DFT results

We ran PET-MAD-S 1.6 (machine-learned potential) on titanium molybdenum nitride (Ti3MoN2) in #44 and found that its wavenumber of the lowest-lying optical phonon at the Brillouin zone centre (negative if imaginary) is 176.8 cm^-1. We ran PBEsol on the (010) face of scandium aluminum nitride (Sc3AlN4) in #12 (4.6 Å slab) and found that its E_vac − E_VBM is 3.63 eV. When a neutral P monovacancy (V(P)) (next to 3 Al and 1 Ga) in indium gallium aluminum phosphide (InGa2AlP4) in #160 (32-atom simulation cell) is calculated with PBEsol, the average outward breathing displacement of the defect's nearest neighbours is -0.112 Å and the maximum change in position of a host atom is 0.397 Å. We ran PBE on a Bi dopant on a W site (Bi(W)) in NbW2CN2 in #187 (biaxially strained by -2.4% in the ordered crystal's own (0001) plane, 1 out of 8) (remark: doubtful: it includes the strain energy of another functional's geometry) and found that its substitution energy is 7.90 eV. When tungsten hafnium selenide (WHfSe4) in #8 is calculated with optB88-vdW, the formation energy per atom is -0.81 eV/atom. When neutral antisite Ga on the In sublattice (Ga(In)) (site 1 of 2) in indium gallium aluminum arsenide (In2Ga2AlAs5) in #160 (40-atom cell, chemical potentials of the pure elements) is calculated with PBEsol, the formation enthalpy is -0.33 eV. When the (010) face of scandium indium aluminum nitride (Sc3InAlN5) in #44 (6.7 Å slab) is calculated with PBEsol, the calculated smallest direct gap is 0.884 eV. We ran LDA on the (100) face of Ni-Cu compound NiCu5 in #12 (4.1 Å slab) (remark: doubtful: it includes the strain energy of another functional's geometry) and found that its specific surface energy is 1.89 J/m^2. When scandium gallium aluminum oxide (Sc2GaAlO6) in #146 is calculated with r²SCAN+rVV10, the me* is 0.65 mₑ. When Hf2TiSe6 in C2/m is calculated with rev-vdW-DF2, the average DOS within approximately ±0.4 eV of the Fermi level is 0.237 states/eV per atom. We ran PBEsol on neutral antisite Nb on the Ru sublattice (Nb(Ru)) (next to 1 Nb, 3 Ta and 4 Ti) in Ti-Ta-Nb-Ru compound Ti2TaNbRu4 in #166 (32-atom simulation cell) and found that its average DOS within approximately ±0.4 eV of the Fermi level is 0.769 states/eV per atom. We ran PBE+D3(BJ) on a two-dimensional crystal of 6H-CdI2 in #156 (N = 2 layers) and found that its E_vac − E_VBM is 6.26 eV. We ran PBE on In2NP in #26 and found that its volume is 20.8 A^3/atom. We ran PBEsol on In8Sb7As in #42 and found that its unit-cell edge length a is 9.150 Å, its b is 18.29 Å, its cell length c is 12.93 Å, its theoretical density is 5.667 g/cc, its avg. NN distance rNN is 2.766 Å and its average distance between In and its 4 nearest neighbours is 2.801 Å. We ran RPBE on the Cr-Au compound CrAu4 in #87 and found that its magnetic moment per atom is 0.82 μB/atom. We ran PBE on the (010) face of scandium vanadium boride (ScVB2) in #11 (6.1 Å slab) and found that its calculated bandgap is 0.00 eV. We ran r2SCAN on AgInSe2 in P4/nmm and found that its average DOS within approximately ±0.2 eV of the Fermi level is 0.269 states/eV per atom. We ran PBE on a (001)-oriented GeSiO4 surface in #13 (9.3 Å slab) and found that its specific surface energy is 1.17 J/m^2. We ran HSE06@PBE on a (111)-oriented vacancy-ordered double perovskite Cs2TeCl6 surface in #225 (6.0 Å slab) and found that its electron affinity (EA) is 2.97 eV. We ran PBEsol on a (001)-oriented Ag2CO3 surface in #11 (14.8 Å slab) and found that its E_vac − E_VBM is 6.20 eV. When a neutral Cl monovacancy (V(Cl)) in NbS2Cl2 in #12 (30-atom simulation cell) is calculated with HSE06@PBE, the calculated energy of the lowest unoccupied state relative to the highest occupied state is 1.200 eV, the cell spin magnetic moment is 1 Bohr magnetons and the maximum spin magnetic moment on a single atom is 0.488 Bohr magnetons. When L12 NiPt3 is calculated with LAK (remark: not the ground state), the average DOS within approximately ±0.4 eV of the Fermi level is 1.103 states/eV per atom, the spin polarisation of the electronic states near the Fermi level is -44.00 % and the maximum spin magnetic moment on a single atom is 1.165 Bohr magnetons. We ran GFN1-xTB (tight binding) on a B dopant on a Si site (B(Si)) (next to 1 Ge and 3 Si) in GeSi3 in #187 (on 1 of 24 sublattice sites) and found that its calculated energy of the lowest unoccupied state relative to the highest occupied state is 0.000 eV. We ran PBE on a neutral Si monovacancy (V(Si)) (next to 5 Ge, 3 Mo and 2 W) in WMoGe2Si2 in #8 (36-atom simulation cell) and found that its average outward breathing displacement of the defect's nearest neighbours is -0.028 Å and its maximum change in position of a host atom is 0.207 Å. We ran PBEsol+D3 on a Sb dopant on a Cd site (Sb(Cd)) in cadmium zinc sulfide (CdZn2S3) in #156 (on 1 of 4 sublattice sites) (remark: doubtful: the moment doesn't fit the electron count, so bands are partly filled on this k-mesh) and found that its calculated width of the largest electronic gap close to EF is 1.245 eV and its calculated energy of the lowest unoccupied state relative to the highest occupied state is 0.000 eV. When the (001) surface of Mo2CoS4 in C2/m (16.1 Å film) is calculated with PET-OMat-S (machine-learned potential), the specific surface energy is 1.82 J/m^2. We ran MACE-MPA-0 (machine-learned potential) on La2Sc8AlInN12 in #12 and found that its Hill-averaged shear modulus GH is 99.37 GPa, its Hill-averaged Young's modulus is 248.7 GPa, its highest zone-center phonon frequency of the computed cell is 600.4 cm^-1, its νH is 0.251, its polycrystalline longitudinal sound velocity is 7.569 km/s and its polycrystalline shear wave velocity is 4.364 km/s. When platinum gold tin germanide (PtAuSn3Ge5) in #1 is calculated with PBEsol, the formation energy per atom is -0.10 eV/atom. When Re4As6S3 in #160 is calculated with PBEsol (remark: doubtful), the average DOS within approximately ±0.4 eV of the Fermi level is 0.097 states/eV per atom. When zirconium molybdenum sulfide (ZrMoS4) in #187 is calculated with PBE (remark: doubtful: it includes the strain energy of another functional's geometry), the formation energy per atom is -1.12 eV/atom. When a Br dopant on a S site (Br(S)) in Pb4SSe2Te in #47 (on 1 of 4 sublattice sites) is calculated with PBEsol (remark: doubtful), the substitution energy is -0.07 eV. When a neutral O monovacancy (V(O)) (site 2 of 2) in tin oxide (SnO2) in #61 (48-atom simulation cell) is calculated with PBEsol, the average outward breathing displacement of the defect's nearest neighbours is -0.027 Å and the maximum change in position of a host atom is 0.174 Å.